Q: What does r2SCAN give for HgZn3S4 [Pm, #6] (biaxially strained by +1% in the (010) plane)?
A: The lowest ω_opt(Γ) (< 0 if imaginary) is 31.75 1/cm.

Task: estimate the LDA result for MoZrSe4 [P-6m2].
Answer: lowest ω_opt(Γ) (< 0 if imaginary) 19.34 1/cm

Task: estimate the PBE result for a sheet of PbZnSe2 (+3% biaxial strain in its plane).
Answer: lowest ω_opt(Γ) (< 0 if imaginary) 19.91 1/cm

Task: estimate the PBEsol result for B2 LaMg [Pm-3m] (+1% biaxial strain in the (110) plane).
Answer: lowest ω_opt(Γ) (< 0 if imaginary) 193.6 1/cm

Task: estimate the PET-OMat-S (machine-learned potential) result for HfWNb2O8 [Cmm2, #35].
Answer: lowest ω_opt(Γ) (< 0 if imaginary) 90.28 1/cm

Task: estimate the SevenNet-l3i5 (machine-learned potential) result for LiAg2P [Fm-3m, #225].
Answer: lowest ω_opt(Γ) (< 0 if imaginary) -81.37 1/cm

Q: What does PBE give for naquite (iron monosilicide) (P = 8 GPa)?
A: The lowest ω_opt(Γ) (< 0 if imaginary) is 216.1 1/cm.

Q: What does PBE give for VNbCB [R3m]?
A: The lowest ω_opt(Γ) (< 0 if imaginary) is 199.5 1/cm.

Q: What does SevenNet-0+D3(BJ) (machine-learned potential) give for InCu7O4 [P2/m, #10] (remark: doubtful: it relaxed to a cell whose proportions differ from the given one's by over 8%)?
A: The lowest ω_opt(Γ) (< 0 if imaginary) is 49.95 1/cm.

Q: What does PET-OMat-S (machine-learned potential) give for YScN2 [I4_1/amd, #141]?
A: The lowest ω_opt(Γ) (< 0 if imaginary) is -42.44 1/cm.

Q: What does PBEsol give for In2PSb [P-4m2, #115] (sheared by +3.6% between the [100] and [001] axes)?
A: The lowest ω_opt(Γ) (< 0 if imaginary) is 44.05 1/cm.

Task: estimate the PBEsol result for Ruddlesden–Popper KLaTiO4.
Answer: lowest ω_opt(Γ) (< 0 if imaginary) 60.61 1/cm

Task: estimate the rVV10 result for SnBiSbTe4 [R3m].
Answer: lowest ω_opt(Γ) (< 0 if imaginary) 30.19 1/cm

Q: What does rev-vdW-DF2 give for WMoSe2Te2 [P-6m2, #187]?
A: The lowest ω_opt(Γ) (< 0 if imaginary) is 23.97 1/cm.

Task: estimate the PBE result for L10 NiFe [P4/mmm, #123].
Answer: lowest ω_opt(Γ) (< 0 if imaginary) 200.7 1/cm

Q: What does PET-OMat-S (machine-learned potential) give for Pt2NCl [P-4m2, #115] (biaxially strained by +1.6% in the (001) plane, cell otherwise fixed)?
A: The lowest ω_opt(Γ) (< 0 if imaginary) is 97.95 1/cm.

Task: estimate the PET-MAD-S 1.6 (machine-learned potential) result for Hg5S4Se [R3m, #160].
Answer: lowest ω_opt(Γ) (< 0 if imaginary) 16.35 1/cm

Task: estimate the PET-MAD-S 1.6 (machine-learned potential) result for cubic PZO.
Answer: lowest ω_opt(Γ) (< 0 if imaginary) -145.5 1/cm

Q: What does PBEsol give for InGa2YN4 [P3m1, #156]?
A: The lowest ω_opt(Γ) (< 0 if imaginary) is 52.44 1/cm.

Task: estimate the MEAM (force field) result for Cu3Au-type PdCu3 (biaxially strained by +2% in the (001) plane, cell otherwise fixed).
Answer: lowest ω_opt(Γ) (< 0 if imaginary) 109.6 1/cm

Task: estimate the PET-MAD-S 1.6 (machine-learned potential) result for cubic LAO [Pm-3m, #221] (biaxially strained by +2% in the (001) plane).
Answer: lowest ω_opt(Γ) (< 0 if imaginary) 126.0 1/cm

Task: estimate the MEAM (force field) result for NiFe2Co [P-6m2, #187].
Answer: lowest ω_opt(Γ) (< 0 if imaginary) 95.52 1/cm

Q: What does PET-OMat-S (machine-learned potential) give for L12 Ni3Mn [Pm-3m, #221]?
A: The lowest ω_opt(Γ) (< 0 if imaginary) is 211.1 1/cm.

Task: estimate the PBE result for Ba3CaF8 [Pm-3m].
Answer: lowest ω_opt(Γ) (< 0 if imaginary) -33.74 1/cm, ε∞ (isotropic average) 2.330, long-wavelength index of refraction (isotropic average) 1.526 and Δn (ne − no) 0.000

Q: What does MACE-MPA-0 (machine-learned potential) give for cobalt(II) telluride [P6_3/mmc, #194] (biaxially strained by +0.75% in the (0001) plane)?
A: The lowest ω_opt(Γ) (< 0 if imaginary) is 63.59 1/cm.

Q: What does SevenNet-l3i5 (machine-learned potential) give for PdFePtNi [Pmmm, #47]?
A: The lowest ω_opt(Γ) (< 0 if imaginary) is 64.68 1/cm.

Task: estimate the PBEsol result for cubic tungsten(VI) oxide (biaxially strained by +3% in the (001) plane).
Answer: lowest ω_opt(Γ) (< 0 if imaginary) -392.3 1/cm

Q: What does rev-vdW-DF2 give for platinum ditelluride [P-3m1, #164]?
A: The lowest ω_opt(Γ) (< 0 if imaginary) is 107.3 1/cm.

Q: What does PBEsol+U give for a 2D slab of ZnH2O2?
A: The lowest ω_opt(Γ) (< 0 if imaginary) is 234.9 1/cm.

Task: estimate the rev-vdW-DF2 result for WMo3S8 [P-6m2].
Answer: lowest ω_opt(Γ) (< 0 if imaginary) 21.08 1/cm

Task: estimate the rigid-ion Morse (force field) result for ZrGeSi2O8 [P3m1].
Answer: lowest ω_opt(Γ) (< 0 if imaginary) -150.5 1/cm

Task: estimate the PBE result for YSc2InN4 [I-4m2, #119].
Answer: lowest ω_opt(Γ) (< 0 if imaginary) 131.4 1/cm